Calculated properties

compound & space group & system & functional & remark & result \\
\hline
wurtzite AlN & P63mc & B on Al's site next to C on N's site, charge +2, spin 1/2, about Cs symmetry, nucleus: N with 1 B at 1.51 Å and 3 Al at 1.92 to 2.00 Å, 2.57 Å from the atom with the most spin, mean of 2 alike & DD-PBE0 on HSE06 geometries & - & isotropic ¹⁴N hfcc 5.54 MHz; ¹⁴N dipolar HFCC A$_{dip}$ (A∥ = A$_{iso}$ + 2A_dip) 1.44 MHz; integrated spin magnetization in the atom's Voronoi volume 0.025 electrons \\
BN & F-43m & C on B's site next to Mg on B's site, charge +1, spin 1/2, about Cs symmetry, nucleus: N with 4 B at 1.56 to 1.57 Å, 2.33 Å from the atom with the most spin, mean of 2 alike & HSE06 hybrid DFT & - & isotropic ¹⁴N hfcc 5.28 MHz; ¹⁴N dipolar HFCC A$_{dip}$ (A∥ = A$_{iso}$ + 2A_dip) 4.67 MHz; ¹⁴N NQCC 0.61 MHz; EFG asymmetry parameter η 0.07; integrated spin magnetization in the atom's Voronoi volume 0.072 electrons; s contribution to the site's PAW-sphere spin magnetisation 0.003 electrons \\
GaN (gallium(III) nitride) & - & Ga-site Mn complexed with a Ga vacancy defect ($\mathrm{Mn_{Ga}}$–$\mathrm{Vac_{Ga}}$), charge -2, spin 3/2, about Cs symmetry, nucleus: N with 1 Mn at 1.72 Å and 2 Ga at 1.94 Å, 1.72 Å from the atom with the most spin & HSE06 hybrid DFT & may be spin-contaminated & isotropic ¹⁴N hfcc -9.68 MHz; ¹⁴N dipolar HFCC A$_{dip}$ (A∥ = A$_{iso}$ + 2A_dip) -4.32 MHz; ¹⁴N NQCC -1.25 MHz; EFG asymmetry parameter η 0.83; integrated spin magnetization in the atom's Voronoi volume -0.364 electrons; s contribution to the site's PAW-sphere spin magnetisation -0.015 electrons \\